Simulation summary

Formula; Space group; Case; Theory; Remark; Defect formation energy [eV]
Al6GaP4As3; R3m, #160; V_As[0] (site 2 of 3), 42-atom cell, from the pure elements; GGA-PBEsol; -; 3.75
Hf2NbTe6; -; neutral Te vacancy (next to 3 Hf) in a sheet, 27-atom cell, from the pure elements; optB88-vdW; doubtful: it includes the strain energy of another functional's geometry; 2.34
AcKCl4; P4/mmm, #123; K_Ac[0], 24-atom cell, from the pure elements; MACE-MPA-0 (machine-learned potential); -; 6.50
TeAs2; P-3m1; neutral Te vacancy (6-fold site), 63-atom cell, Te-rich; r2SCAN+D3(BJ); doubtful; 1.54
GaBAsSb; Pmm2, #25; V_As[0], 32-atom cell, from the pure elements; GAM; doubtful: it includes the strain energy of another functional's geometry; -0.11
Al3InAg12; P4/mmm, #123; N_i[0], 32-atom cell, from the pure elements; PET-OMAD-S (machine-learned potential); -; 1.15
ZnCd5Se5Te; P3, #143; V_Cd[0] (site 1 of 3), 36-atom cell, from the pure elements; HSE; doubtful: it includes the strain energy of another functional's geometry; 4.07
YCuAl2; C2/m; neutral O interstitial, 36-atom cell, from the pure elements; MACE-MPA-0 (machine-learned potential); -; -4.03
Ga6As5Sb; Pmm2; neutral Sb-on-As antisite (site 2 of 3), 24-atom cell, from the pure elements; GGA-PBEsol; -; 0.58
Al4PtSi; R-3m, #166; V_Pt[0], 24-atom cell, from the pure elements; DFT-LDA; doubtful: it includes the strain energy of another functional's geometry; 4.23
Pb6SSe2Te3; P3m1, #156; V_Pb[0] (site 4 of 6), 36-atom cell, from the pure elements; WC; doubtful: it includes the strain energy of another functional's geometry; 2.30
Ga8N3P3Sb2; Pm, #6; Li_i[0], 32-atom cell, from the pure elements; r²SCAN; -; -0.75
Ga2IrZr; Cmcm, #63; B_i[0], 32-atom cell, from the pure elements; SG4; doubtful: it includes the strain energy of another functional's geometry; 1.31
Pd6CrV; P4/mmm, #123; C_i[0], 32-atom cell, from the pure elements; HSE; doubtful: it includes the strain energy of another functional's geometry; 1.64
In2AsSb; Pm, #6; V_In[0] (site 3 of 6), 24-atom cell, from the pure elements; r²SCAN; -; 2.86
Ti3CAsN; P-3m1; neutral Ti vacancy (next to 3 C), 48-atom cell, from the pure elements; r²SCAN; -; 5.18
RuPt14Pd; P4/mmm; neutral Pt vacancy (site 2 of 5), 32-atom cell, from the pure elements; PET-OMat-S (machine-learned potential); -; 0.94
In5Al2N2P5; Imm2; neutral P vacancy (site 5 of 5), 28-atom cell, from the pure elements; DFT-LDA; doubtful: it includes the strain energy of another functional's geometry; 2.15
RhNbSi; Pnma, #62; Nb_Rh[0], 24-atom cell, from the pure elements; optB88-vdW; doubtful: it includes the strain energy of another functional's geometry; 2.14
Al2GaSc2N5; R3m, #160; V_Al[0] (site 1 of 2), 40-atom cell, from the pure elements; r²SCAN; doubtful; 8.18
TiZrHfN3; P2/m, #10; Hf_Zr[0], 24-atom cell, from the pure elements; PET-OMat-S (machine-learned potential); -; -0.08
GaInSTe; P-6m2, #187; Te_S[0], 32-atom cell, from the pure elements; DFT-LDA; doubtful: it includes the strain energy of another functional's geometry; 0.28
AlGa4InP6; Pmm2, #25; V_P[0] (site 1 of 6), 24-atom cell, from the pure elements; GGA-PBEsol; -; 3.02
CrRbSe2; R3m, #160; V_Se[0] (site 2 of 2), 28-atom cell, from the pure elements; SCAN+rVV10; doubtful: it includes the strain energy of another functional's geometry; 3.37